Computed values

Crystal	Space group	Functional	Remark	Formation energy referenced to the F-43m phases of TaNiGa and NbNiGa [meV per atom]
TaNbNi2Ga2	P-4m2, no. 115	rSCAN	doubtful: it includes the strain energy of another functional's geometry	-0.274